First-principles data

rhombohedral ordered BeCdS1.5Te0.5 [R3m, No. 160] by DFT (PBEsol) -> ΘD (elastic) 281.7 K
monoclinic Sr2Zr3O8 [C2/m, No. 12] by MACE-MPA-0 (machine-learned potential) -> ΘD (elastic) 375.3 K
orthorhombic ordered Mg0.5Zn0.5S0.75Te0.25 [Cmmm, No. 65] by DFT (PBEsol) -> ΘD (elastic) 385.5 K
monoclinic Ag2CdSiSSe3 [Cm, No. 8] by DFT-LDA -> ΘD (elastic) 206.6 K
Cs3Au3P2 [R-3m] by DFT (PBEsol) -> ΘD (elastic) 105.4 K
Ba2SrO3 [P-3m1] by r2SCAN meta-GGA -> ΘD (elastic) 334.7 K
monoclinic Nb2Mo4IrPt [Pm, No. 6] by DFT (PBEsol) -> ΘD (elastic) 378.7 K
orthorhombic ordered BaTeSe1.5S0.5 [Fmm2, No. 42] by PET-OMAD-S (machine-learned potential) -> ΘD (elastic) 192.3 K
hexagonal LiBa2AgAs2 [P-6m2, No. 187] by DFT (PBEsol) -> ΘD (elastic) 260.5 K
monoclinic ordered Mg0.5Hg0.5Se0.5Te0.5 [Cm, No. 8] by r2SCAN meta-GGA -> ΘD (elastic) 164.1 K
monoclinic Sc3SbGa4O12 [P2, No. 3] by MACE-MPA-0+D3(BJ) (machine-learned potential) -> ΘD (elastic) 468.8 K
cubic MoIrGe [F-43m, No. 216] by DFT (PBEsol) -> ΘD (elastic) 299.0 K
orthorhombic Nb3MoC2N2 [Pmm2, No. 25] by DFT (PBEsol) -> ΘD (elastic) 629.6 K
Sc2Te3 [R-3c] by r2SCAN meta-GGA -> ΘD (elastic) 239.3 K
tetragonal CsRb2ReO4 [I-4, No. 82] by HSE06 hybrid DFT -> ΘD (elastic) 175.1 K
orthorhombic BaScAgTe3 [Cmcm, No. 63] by DFT (PBEsol) -> ΘD (elastic) 202.5 K
tetragonal KZn2AlS4 [I-42m, No. 121] by DFT (PBEsol) -> ΘD (elastic) 248.8 K
tetragonal TiRh2Ni [P4/mmm, No. 123] by DFT (PBEsol) -> ΘD (elastic) 504.9 K
monoclinic Pb5ZnSe6 [C2/m, No. 12] by DFT (PBEsol) -> ΘD (elastic) 172.6 K
rhombohedral Na2SrSnCl6 [R3, No. 146] by PBEsol+D3 (remark: doubtful: it relaxed to a cell whose proportions differ from the given one's by over 8%) -> ΘD (elastic) 169.0 K
orthorhombic SrNi2Si [Pmmn, No. 59] by DFT (PBEsol) -> ΘD (elastic) 311.5 K
tetragonal WIr2Ni [P4/mmm, No. 123] by DFT (PBEsol) -> ΘD (elastic) 389.8 K
rhombohedral MgBiO3 [R-3, No. 148] by BEEF-vdW -> ΘD (elastic) 423.4 K
monoclinic ordered Ge0.25Si0.75O2 [C2/m, No. 12] by r2SCAN meta-GGA -> ΘD (elastic) 1064 K
hexagonal BaPbSe2 [P63/mmc, No. 194] by DFT-LDA -> ΘD (elastic) 201.8 K
Sc2SbS [P-6m2] by DFT (PBEsol) -> ΘD (elastic) 375.3 K
cubic TiVMoCu [F-43m, No. 216] by SG4 -> ΘD (elastic) 379.6 K
TaRh [P4/mmm] by HSE06 hybrid DFT -> ΘD (elastic) 328.4 K
InGa4PSb4 [I-4] by DFT (PBEsol) -> ΘD (elastic) 262.2 K
cubic La3CoSb [Pm-3m, No. 221] by DFT (PBEsol) -> ΘD (elastic) 196.6 K
trigonal RbAu3S2 [P-3m1, No. 164] by DFT (PBEsol) -> ΘD (elastic) 96.77 K
monoclinic NaSe2F2 [C2/m, No. 12] by DFT (PBEsol) -> ΘD (elastic) 226.9 K